* IrZr2 in I4/mcm, under +3% shear between [100] and [001]: PET-OMat-S (machine-learned potential) minimum optical phonon frequency ω_min at the Γ point (imaginary modes negative) 90.05 cm⁻¹